crystal & space group & functional & atomic volume [Å3/atom] \\
\hline
Ca10Si3O12(SO4)3F2 & P-6 & DFT-r2SCAN & 12.6 \\
La$_3$Ni$_2$Ge$_2$ & No. 71 & DFT-r2SCAN & 23.7 \\
Ga2GeS & I-42d & DFT-r2SCAN & 22.1 \\
half-Heusler MgPdSb & F-43m & DFT-r2SCAN & 20.8 \\